With SevenNet-0 (machine-learned potential), we obtain for Ba1 Rh1 Si3 (I4mm, no. 107) a formation energy per atom of -0.59 eV/atom. Calculations on Ba1 K1 O6 V2 (Fm-3m, no. 225) with r2SCAN yield a density of 5.416 g/cm^3, a mean nearest-neighbor separation of 2.088 angstrom, a lattice constant a of 7.714 angstrom and a mean distance d_avg of the 6 nearest atoms from the V site of 1.928 angstrom.